Q: What does PBE+U give for the InCu3O2 (0001) surface (space group R-3m) (9.7 Å film)?
A: The ionisation energy is 4.47 eV.

Task: estimate the HSE06@PBE result for the (001) surface of rock-salt BaO (space group Fm-3m) (14.0 Å film).
Answer: ionisation energy 4.26 eV
In experiments on BaO (Fm-3m), the ionisation energy is 5 eV (photoemission threshold).

Q: What does HSE06@PBE give for a (0001) film of Si3N4 (about 7 Å thick, with P for the outermost N)?
A: The ionisation energy is 6.72 eV.

Task: estimate the GGA-PBEsol result for the zinc-blende titanium(IV) carbide (110) surface (space group F-43m) (6.7 Å film).
Answer: ionisation energy 3.81 eV